| Crystal | Symmetry | Functional | Result |
|---|---|---|---|
| Al2S2Se | No. 164 | HSE03 | computed energy band gap 1.1 eV |
| ScMnGe2O7 | Cmme | DFT (r2SCAN) | max. atomic spin moment ms 3.720 μB |